Ga5Ag5Mg2 in C2/m was studied in r²SCAN, where its mean Bader charge (Mg) equals 1.58 e, its mean Bader charge (Ag) equals -0.41 e and its mean Bader charge (Ga) equals -0.22 e.
Within r2SCAN+rVV10, Sn3AsTeSe in P2_1/m is found to have a mean Bader charge (Sn) of 0.76 e, a mean Bader charge (As) of -0.80 e, a mean Bader charge (Te) of -0.64 e and a mean Bader charge (Se) of -0.86 e.
C8H20N22O6 in P-1 was studied in r2SCAN+rVV10, where its mean Bader charge (C) equals 1.18 e, its mean Bader charge (H) equals 0.40 e, its mean Bader charge (O) equals -0.81 e and its mean Bader charge (N) equals -0.57 e.
Within r2SCAN+U, V2GaO4 in I4_1/amd is found to have a mean Bader charge (Ga) of 1.93 e, a mean Bader charge (V) of 1.75 e and a mean Bader charge (O) of -1.36 e.